{"compound": "AlH2Br⁺ → AlH2⁺ + Br (gas phase)", "method": "ωB97M-V//ωB97X-D3(BJ)", "remark": "not checked against measurements", "dissociation energy at 0 K [eV]": 1.02}
{"compound": "Ru(0001) (clean surface)", "system": "reaction Hf(NEtMe)4 → Hf(NEtMe)3* + NEtMe* (Hf(NEtMe)4 = tetrakis(ethylmethylamido)hafnium) at a full inhibitor layer of acetic acid (bound by AcOH → C2H3O2* + ½ H2; 7.6 per nm²), 1.57 nm² periodic slab, gas held at 10 Pa", "method": "transition-state theory on optB88-vdW//r2SCAN+rVV10", "remark": "not checked against measurements; a surface atom is drawn up, over an unknown barrier; from a constrained structure, not a true saddle; its electronic state is in doubt; with estimated vibrations", "log10 of the rate constant of the reaction from the adsorbed state in s⁻¹ (250 °C)": -46.4}
{"compound": "bare α-Al2O3 (0001) substrate", "system": "Cl atom (bonded to Si; one of 3 alike) of intact adsorbed SiCl4, at a coverage of 0.73/nm²", "method": "r2SCAN ΔSCF on r2SCAN+rVV10 geometries", "remark": "its lab check passed, but had no case like this; at best metastable, as a reacted form is lower", "core-level Cl 2p3/2 binding energy (from the vacuum level of the adsorbate-free surface, calibrated to one measured line) [eV]": 206.32}
{"compound": "alpha-quartz silicon dioxide", "space_group": "P3221", "system": "complex of a B-on-Si substitution and a P-on-Si substitution, charge 0, atom: P with 4 O at 1.46 to 1.58 Å, part of the defect", "method": "HSE06 ΔSCF on r2SCAN geometries", "remark": "such values missed their lab check, which had only other elements", "core-level P 2p binding-energy shift (relative to P on Si's site at charge +1) [eV]": -2.42}
{"compound": "Ta((CH3)3CNH)(NH) adsorbed on N-terminated ε-TaN(10-11)", "method": "optB88-vdW//rev-vdW-DF2", "remark": "the same calculation in rev-vdW-DF2 missed its lab check", "formation energy (against Ta(s), CH4(g), NH3(g) and H2(g)) [eV]": -0.35}
{"compound": "In-site-doped InAs (F-43m) with 5.6×10²⁰ Be atoms per cm³ (3.12% of that sublattice)", "system": "periodically repeated neutral impurity, at the pure host's r2SCAN+rVV10 lattice constants, SOC not included", "method": "LAK on r2SCAN geometries", "remark": "not checked against measurements", "number of free holes per dopant": 1}
{"compound": "monoclinic HfO2", "space_group": "P21/c", "system": "Si on Hf's site next to W on Hf's site, charge +2, C1 symmetry, local vibrational mode: the highest of 2, mainly a stretch of O-Si", "method": "r²SCAN", "share of the mode's kinetic energy (on an O 1.64 Å from the defect's Si)": 0.72, "share of the mode's kinetic energy (on the defect's Si)": 0.19, "share of the mode's kinetic energy (on an O 1.71 Å from the defect's Si)": 0.04}
{"compound": "the reaction MoO(NH3)Cl* → MoO(HCl)(NH2)* on Mo/N-terminated β-Mo2N(001)", "method": "harmonic transition-state theory on RPBE//rev-vdW-DF2", "remark": "only an estimate, as no saddle converged", "log10 of the forward rate constant in s⁻¹ (200 °C)": -11.5, "log10 of the forward rate constant in s⁻¹ (300 °C)": -6.9, "log10 of the forward rate constant in s⁻¹ (400 °C)": -3.7, "log10 of the backward rate constant in s⁻¹ (300 °C)": 11.2}
{"compound": "oxygen vacancy near the a-HfO2/a-In3GaZn2O8 interface", "system": "3.3 Å deep in the a-HfO2 layer measured from interface 1, bonded to 4 Hf", "method": "HSE06", "remark": "one site in one model; shallow levels aren't counted; a nearby site is lower; a lower state of another sort isn't counted; includes a wider rearrangement of the stack; a lower structure may be missing", "stable charge across the gap of amorphous In3GaZn2O8 [e]": 2}
{"compound": "Pt(111) slab with a single I-for-Pt substitution at 4.6 Å depth", "method": "BEEF-vdW on rescaled rev-vdW-DF2 geometries", "remark": "the same calculation in rev-vdW-DF2 missed its lab check on pure metals", "substitution energy (I taken from gaseous HI minus ½ H2, Pt returned to solid Pt) [eV]": 2.03}
{"compound": "amorphous InGaZnO4", "system": "O atom (bonded to 1 In, 1 Ga and 2 Zn at 1.94 to 2.21 Å), defect-free, quenched sample 6", "method": "HSE06 on r2SCAN geometries", "remark": "such values missed their lab check; a learned potential made the glass", "quadrupole coupling C_Q of ¹⁷O [MHz]": -3.37}
{"compound": "amorphous indium gallium zinc oxide with an atomic ratio of In:Ga:Zn = 1:3:2", "system": "Ga atom (bonded to 4 O; 2.64 Å from the defect) at an O vacancy holding two H (charge 0; as two H on metals; the missing O was bonded to 2 Ga and 1 Zn; nearest metals Ga at 1.7 Å, Zn at 2.0 Å, Ga at 2.0 Å, Ga at 3.1 Å and In at 3.4 Å)", "method": "LAK on r2SCAN geometries", "remark": "such values missed their lab check; a learned potential made the glass", "quadrupole coupling C_Q of ⁷¹Ga [MHz]": 25.3}
{"compound": "the gas-phase reaction Al(CH3)3 + cyclo[OSiH2OSiH2] → Al(OSiH2OSiH2CH3)(CH3)2", "system": "second reactant: a molecular model of a siloxane ring of two Si; surface modeled: silica", "method": "ωB97X-D3(BJ)", "remark": "the new group bends back onto the metal, which a surface may not allow", "Al-C distance (broken bond, in the product) [Å]": 3.88, "Al-C Mayer bond order (broken bond, in the product)": 0.00, "Al-O distance (new bond in the product) [Å]": 1.73, "Al-O Mayer bond order (new bond in the product)": 1.00, "Si-C distance (new bond in the product) [Å]": 1.85, "Si-C Mayer bond order (new bond in the product)": 1.15}
{"compound": "an isolated pair of neutral V and Te atoms", "system": "lowest electronic state found, relative to the separate atoms", "method": "scalar-relativistic r2SCAN", "remark": "not checked against measurements; r2SCAN's free V atom has a configuration that isn't the lowest in CCSD(T)", "interaction energy (1 Å apart) [eV]": 171.9, "interaction energy (1.1 Å apart) [eV]": 113.8, "interaction energy (1.2 Å apart) [eV]": 74.10, "interaction energy (1.3 Å apart) [eV]": 48.83, "interaction energy (1.4 Å apart) [eV]": 32.05, "interaction energy (1.5 Å apart) [eV]": 20.56}
{"compound": "polar orthorhombic (Pca21) ZrO2 with Sc on 3.12% of the cation sites and Cl on 1.56% of the anion sites", "system": "stress-free, one quasi-random Zr31ScO63Cl cell, single domain, axis 1 the long one and 3 along the polarization as counted from fluorite", "method": "HSE06", "remark": "not checked against measurements", "piezoelectric constant e33 [C/m²]": -1.58, "piezoelectric constant e31 [C/m²]": -2.28, "piezoelectric constant e32 [C/m²]": -1.93, "piezoelectric constant e15 [C/m²]": -0.40, "piezoelectric constant e24 [C/m²]": 0.61}
{"compound": "reaction MoO(PhMe)* → MoO* + PhMe* on Mo(110)", "method": "harmonic transition-state theory on r2SCAN+rVV10//rev-vdW-DF2", "remark": "the same calculation in rev-vdW-DF2 missed its lab check on barriers; the saddle has no imaginary mode on a rigid slab", "log10 of the forward rate constant in s⁻¹ (200 °C)": 2.3, "log10 of the forward rate constant in s⁻¹ (300 °C)": 4.1, "log10 of the forward rate constant in s⁻¹ (400 °C)": 5.4, "log10 of the backward rate constant in s⁻¹ (300 °C, per site at unit coverages)": 6.7}